tetragonal-phase (P4mm) BaTiO<sub>3</sub> (001) capacitor with a SrO-ended SrRuO<sub>3</sub>(001) lower electrode and an Al(001) upper electrode, shorted, slab of 17 cation planes, TiO<sub>2</sub>-terminated, cubic perovskite SrRuO<sub>3</sub> and fcc Al strained to fit the film, sharp single-domain model, P directed toward the bottom interface, planes indexed from the top
functional: r2SCAN+rVV10
remark: not checked against measurements; an electrode reconstructed
layer-resolved out-of-plane cation–anion polar shift (cation layer 13): 0.15 Å
layer-resolved out-of-plane cation–anion polar shift (cation layer 14): 0.14 Å
layer-resolved out-of-plane cation–anion polar shift (cation layer 15): 0.15 Å
layer-resolved out-of-plane cation–anion polar shift (cation layer 16): 0.15 Å
layer-resolved out-of-plane cation–anion polar shift (cation layer 17): 0.11 Å

platinum dialuminide (space group No. 225), CaF2-type, under pure shear stress on (111) along [11-2]
functional: r²SCAN
minimum phonon frequency over q-points commensurate with a small supercell at a shear strain of 14% (excluding acoustic modes at Γ, imaginary given as negative): 1.07 THz

gas-phase oxidative addition IrCp + HCl → IrHCpCl
functional: ωB97X-D3(BJ)
Hirshfeld partial charge on the Ir atom of the first reactant: 0.05 e
R_Cl–H (reacting bond in reactant 2): 1.28 Å
Mayer bond order in reactant 2 of the Cl–H bond involved in the reaction: 0.99
Hirshfeld partial charge on the Cl atom of the second reactant: -0.13 e

gallium(III) arsenide, N<sub>As</sub>–S<sub>As</sub>, charge +1, Cs symmetry, local vibrational mode: the 3rd highest of 3
functional: r²SCAN
remark: the cell may be too small
harm. freq.: 427 cm⁻¹
vibrational wavenumber in the harmonic approximation using a cell with 64 sites and a single k point: 429 cm⁻¹
harmonic LVM frequency (defect nitrogen as ¹⁵N instead of ¹⁴N): 413 cm⁻¹

c-boron nitride, Mg<sub>B</sub>–Si<sub>B</sub>, charge +1, spin 1/2, about Cs symmetry, nucleus: Si with 4 N at 1.65 to 1.69 Å, part of the defect, 4.29 Å from the atom with the most spin
functional: DD-PBE0 on HSE06 geometries
N↑ − N↓ in the atom's Voronoi cell: 0.001 electrons

a-GaZnO (Ga:Zn = 2:1), O atom (bonded to 2 Ga and 1 Zn; 2.51 Å from the defect) at an O vacancy holding one H (charge -1; as H on metal; the missing O was bonded to 3 Ga; nearest metals Ga at 1.6 Å, Ga at 1.7 Å, Ga at 2.2 Å, Zn at 3.3 Å and Ga at 3.5 Å)
functional: r²SCAN
remark: not checked against measurements; a learned potential made the glass; metals trap two of the electrons; without the cell's charged background, about 0.2 eV higher per unit of positive charge; with the core hole its sign may differ
ΔE<sub>B</sub>(O 1s, initial state) with respect to the pristine-film O average: -0.01 eV
initial-state contribution to the O 1s binding energy shift, referenced to the same atom with no defect present: -0.12 eV

β-gallia (space group No. 12), Al<sub>Ga</sub>–Fe<sub>Ga</sub>, charge +1, spin 2, on the Ga site with 6 O at a mean 2.00 Å and the Ga site with 6 O at a mean 2.00 Å, about C1 symmetry, nucleus: O with 1 Fe at 1.86 Å and 2 Ga at 1.88 to 1.89 Å, 1.86 Å from the atom with the most spin
functional: HSE06
remark: the ground state is unsure
isotropic part of the ¹⁷O hyperfine tensor: -6.39 MHz
anisotropic part b of the ¹⁷O hyperfine interaction (A∥ = a<sub>iso</sub> + 2b): -2.94 MHz
¹⁷O quadrupole coupling constant: 6.79 MHz
EFG asymmetry parameter η: 0.58
N↑ − N↓ in the atom's Voronoi cell: 0.044 electrons
s contribution to the site's PAW-sphere spin magnetisation: 0.003 electrons

gas-phase reaction WCl5(NMe2) → WCl5 + NMe2
functional: a collision-limit estimate on ωB97M(2)//PBE0-D3(BJ)
remark: not checked against measurements; spin-orbit coupling is treated only roughly
upper bound on log10(k∞/s⁻¹) at 300 °C: -0.7
upper bound on log10(k∞/s⁻¹) at 400 °C: 2.3

adsorbate-free Pt(111), surface Pt atom (bonded to 9 Pt, and to O of the adsorbate; level with the adsorbate-free surface's top heavy atom; one of 2 alike) beside the adsorbed product of the step OMe* → H2C=O* + H* (earlier: OMe is adsorbed alone), adsorbed at an areal density of 0.94/nm²
functional: RPBE ΔSCF on r2SCAN+rVV10 geometries
remark: the program warned about the relaxation's electronic state; the product may have lower forms
Pt 4f7/2 BE (vs. E<sub>F</sub>, one-point calibration to experiment): 71.04 eV
Pt 4f7/2 core-level shift with respect to the substrate line: -0.02 eV

HfO2 (space group Pca21), Sr on Hf's site next to Ta on Hf's site, charge -2, spin 1/2, about C1 symmetry
functional: DD-PBE0 on HSE06 geometries
remark: the electron may be partly the host's own
spin population summed over all Hf atoms: 0.06 electrons
spin population summed over all O atoms: 0.23 electrons
spin population summed over all Sr atoms: 0.00 electrons
spin population summed over all Ta atoms: 0.70 electrons

gas-phase ligand-exchange reaction HfH<sub>2</sub>Cl<sub>2</sub> + BH<sub>3</sub> → HfH<sub>3</sub>Cl + BH<sub>2</sub>Cl
functional: PBE0-D3(BJ)//ωB97X-D3(BJ)
remark: not checked against measurements
molar reaction enthalpy Δ<sub>r</sub>H at T = 298 K: 116.8 kJ/mol

interstitial F at the Σ3 (112)[1-10] symmetric tilt grain boundary in L12 Al3Sc, 0.61 solute atoms per nm²
functional: r2SCAN + Landauer transport
remark: this method missed its lab check on pure metals' clean boundaries; may not be converged
impurity-induced excess boundary resistance (resistance × area): -0.020 fΩ m²
specific resistance: 1.76 fΩ m²
R̄: 49.7 %
Landauer conductance divided by cross-sectional area: 0.2827 ×10¹⁵ S/m²

amorphous Hf<sub>2</sub>Si<sub>2</sub>O<sub>5</sub>N<sub>2</sub> with one added Ir atom, q = +2 e, Fermi level in mid-gap, arithmetic mean over the global-minimum sites of the cells
functional: HSE06 on r2SCAN geometries
remark: not checked against measurements; a learned potential made the glass
solution energy relative to an isolated Ir atom: -2.91 eV

SiH3SiHSiH3 adsorbed on Si-terminated IrSi(011) (axes b < a < c) precovered with 2.5 CH2CHCH2 per nm², 1.57 nm² surface supercell
functional: r2SCAN+rVV10//rev-vdW-DF2
remark: the same calculation in rev-vdW-DF2 missed its lab check on clean surfaces; the layer rearranges into a higher form than its reference, and a lower one may exist; an adsorbate has partly split; an adsorbed state may be short-lived
change in adsorption energy relative to the clean surface (positive = weaker binding): 1.28 eV

a-GaZnO (Ga:Zn = 1:5), O atom (neighbours Zn at 1.94 Å (which has 3 O), Zn at 1.95 Å (4 O), Zn at 1.98 Å (4 O), Zn at 2.02 Å (4 O); 2.9 Å from the defect) at an O vacancy holding one H (charge 0; as H on metal; the missing O was bonded to 1 Ga and 2 Zn; nearest metals Ga at 1.6 Å, Zn at 1.9 Å, Zn at 1.9 Å, Zn at 2.9 Å and Ga at 3.2 Å)
functional: r²SCAN
remark: not checked against measurements; a learned potential made the glass; it may ionize in a larger cell; this form is never the stable one in HSE06
¹⁷O Fermi contact term: -55.9 MHz
¹⁷O hyperfine principal value (smallest in magnitude): -45.0 MHz
principal value of A(¹⁷O) with the second-largest magnitude: -45.2 MHz
¹⁷O HFC tensor principal value of greatest magnitude: -77.7 MHz

gas-phase oxidative addition of SiH<sub>2</sub>Cl<sub>2</sub> to Ir(Me-amd)(CO), giving Ir(Me-amd)(SiH<sub>2</sub>Cl)Cl(CO), Me-amd: N,N'-dimethylacetamidinate
functional: r2SCAN-D4//ωB97X-D3(BJ)
remark: the same calculation in ωB97M-V missed its lab check on transition metals' reaction enthalpies
molar reaction enthalpy Δ<sub>r</sub>H at T = 298 K: -217.2 kJ/mol

trigonal LN, Ir<sub>Li</sub> center
functional: HSE06
d<sub>min</sub>(Ir–O), q = +3: 1.96 Å
Δr(Ir) from the lattice site, q = +3: 0.24 Å
d<sub>min</sub>(Ir–O), q = +2: 2.04 Å
Δr(Ir) from the lattice site, q = +2: 0.28 Å
d<sub>min</sub>(Ir–O), q = -2: 1.99 Å
Δr(Ir) from the lattice site, q = -2: 0.98 Å

solid Ba(C14H23)2(thf) (C14H23 has SMILES CC(C)c1cc(C(C)C)c(C(C)C)[cH-]1), molecular crystal, space group C2/c, 2 formula units per primitive cell, hypothetical packing copied from the Sr analogue
functional: r2SCAN+rVV10//rev-vdW-DF2
remark: the same calculation in rev-vdW-DF2 missed its lab check on differences between like compounds; melting and decomposition are ignored
vapour pressure at 25 °C expressed as log₁₀(p/Pa): -12.0
vapour pressure at 200 °C expressed as log₁₀(p/Pa): 0.1
vapour pressure at 250 °C expressed as log₁₀(p/Pa): 2.0
vapour pressure at 300 °C expressed as log₁₀(p/Pa): 3.6
T<sub>sub</sub> at a vapor pressure of 1 Torr: 526 K

glassy Al<sub>2</sub>SiO<sub>5</sub>, reaction Al-O + NH3 → Al-NH2 + H-O of one molecule with one Al-O bond, one typical reaction site, bond length 1.8 Å, first shell of the attacked Al: 4 O, of the leaving O: 1 Si and 2 Al at 92° and 138° to the bond
functional: PBE0-D3(BJ) on r2SCAN+rVV10 geometries
remark: not checked against measurements; a learned potential made the glass; other bonds change too; the search is unsure in glasses with a metal
energy of the unreacted molecule adjacent to the bond vs. the isolated molecule and guest-free glass: -0.20 eV

tantalum mononitride (space group No. 189), vacancy-assisted Ga migration, substituting for Ta, as a complex with a vacant Ta site
functional: r²SCAN
remark: not checked against measurements; may not be converged with the cell's size
binding energy of the solute–vacancy pair (positive values mean binding): -0.10 eV

V_O near the orthorhombic Hf<sub>0.5</sub>Zr<sub>0.5</sub>O<sub>2</sub>(100)/amorphous Al<sub>2</sub>O<sub>3</sub> interface, 5.1 Å from interface 1 in a-Al<sub>2</sub>O<sub>3</sub>, coordinated by 3 Al
functional: HSE06
remark: one site in one model; a metastable level; a nearby site is lower; a lower state of another sort isn't counted; a lower structure may be missing; this method missed its lab check
trap level E<sub>t</sub>(+2/+1) referenced to E<sub>V</sub> of orthorhombic Hf<sub>0.5</sub>Zr<sub>0.5</sub>O<sub>2</sub>: 4.59 eV
(+2/+1) thermodynamic charge transition level referenced to the conduction-band minimum of orthorhombic Hf<sub>0.5</sub>Zr<sub>0.5</sub>O<sub>2</sub>, positive downward: 0.97 eV
+2/+1 trap level above the valence band edge of amorphous Al<sub>2</sub>O<sub>3</sub>: 4.08 eV
separation between the amorphous Al<sub>2</sub>O<sub>3</sub> conduction-band edge and the +2/+1 trap level, E<sub>C</sub> − E<sub>t</sub>: 1.36 eV

the gas-phase ion-pair formation e⁻ + WO2(NMe2) → WO2⁻ + NMe2⁺ (rearranged) + e⁻
functional: B2GP-PLYP-D3(BJ)//ωB97X-D3(BJ)
remark: not checked against measurements; spin-contaminated
thermochemical threshold at 0 K: 8.21 eV

the reaction W(CH2)(CH3)5* → W(CH3)5* + CH2* on W(110)
functional: optB88-vdW//rev-vdW-DF2
remark: the same calculation in rev-vdW-DF2 missed its lab check
activation energy (E<sub>a</sub>) relative to the adsorbed reactant state: 0.11 eV

In at the Mo(110)/Si-terminated 3C-SiC(111) coincidence interface, Γ = 1/0.84 atoms/nm², 6:5 interface supercell, twisted by 19.5°, SiC lattice strained 2.3% and 0.2%
functional: r²SCAN
remark: not checked against measurements; an idealized interface, with no sites tried inside the SiC
E<sub>seg</sub> at the most favorable segregation site, relative to a substitutional site in bulk Mo (negative if bound): -0.13 eV